Calculated properties

We ran r2SCAN shifted to the HSE06 gap on silver(I) molybdate (No. 8) and found that its onset of direct absorption at 1 per μm is 3.62 eV, its calculated onset above band gap is 0.56 eV, its onset of direct absorption at 10 per μm is 4.01 eV, its direct absorption at 589 nm is 0.00 per μm and its efficiency of an ideal solar cell 0.5 μm thick by direct absorption is 0.9 %.
We ran r2SCAN on BaPdSc2Se4 (No. 63) and found that its electron density of states mass is 2.3 m_e, its effective density of conduction states at 300 K is 8.5e+19 per cm³, its distance to the next conduction band is 0.00 eV, its hole mass is 1.0 m_e, its hole density of states mass is 1.2 m_e and its effective density of valence states at 300 K is 3.3e+19 per cm³.
When LaNiNb2N4 (No. 63) is calculated with HSE06, the calculated band gap is 0.0 eV.
When La3IrPd (No. 2) is calculated with r2SCAN, the field gradient Vzz (Pd) is 9.45 ×10²¹ V/m², the field gradient's asymmetry (Pd) is 0.58, the quadrupole coupling size (Pd) is 151 MHz and the highest NQR line (Pd) is 42.7 MHz.
When Rb3Y3PuTe8 (No. 166) is calculated with r2SCAN+rVV10, the volume is 39 Å³ per atom.
We ran r2SCAN on La2Rh5Cu2Sb (No. 127) and found that its mean Bader charge (La) is 1.48 e, its mean Bader charge (Rh) is -0.58 e, its mean Bader charge (Cu) is -0.10 e and its mean Bader charge (Sb) is 0.13 e.
We ran r2SCAN+U on FeSnIrO6 (No. 163) and found that its sizes of spin moments (with spin-orbit coupling, Fe) is 4.03 μB, its sizes of spin moments (with spin-orbit coupling, Ir) is 0.62 μB and its net spin moment (with spin-orbit coupling) is 3.27 μB per formula unit.
We ran r2SCAN on La2Au12Al7 (No. 174) and found that its electrons per atom (filled shells, Al 3p) is 2.4 and its band centre from the Fermi level (filled shells, Al 3p) is -4.01 eV.
When V5W4Mo (P4/mmm) is calculated with r2SCAN, the resistivity times mean free path along worst axis is 8.38 ×10⁻¹⁶ Ω m².
When Cs2NaMnF6 (No. 12) is calculated with r2SCAN+U, the bulk over shear modulus is 2.06, the longitudinal sound speed is 3.75 km/s, the transverse sound speed is 2.03 km/s, the mean sound speed is 2.27 km/s, the Debye temperature is 262 K and the minimum lattice thermal conductivity is 0.65 W/(m K).
When Ta4CSe5 (No. 12) is calculated with r2SCAN, the energy of formation is -0.9 eV per atom.
When SrPt3Al2 (No. 191) is calculated with r2SCAN, the colour CIELAB (L*) is 85, the colour CIELAB (a*) is -1, the colour CIELAB (b*) is 1 and the colour CIELAB (C*) is 2.
We ran r2SCAN+rVV10 on Ca3GaBi3 (No. 62) and found that its volume is 31 Å³ per atom.
When CrMnFe2N (P4/mmm) is calculated with r2SCAN, the volume is 12 Å³ per atom.
We ran r2SCAN on Zr3CoNiPtAl3 (P-6) (remark: metallic, and in good metals electrons carry most of the heat) and found that its bulk over shear modulus is 2.09, its longitudinal sound speed is 5.76 km/s, its transverse sound speed is 3.11 km/s, its mean sound speed is 3.47 km/s, its Debye temperature is 407 K and its minimum lattice thermal conductivity is 1.0 W/(m K).
When Mg2Cr3O8 (No. 2) is calculated with HSE06, the calculated band gap is 2.0 eV.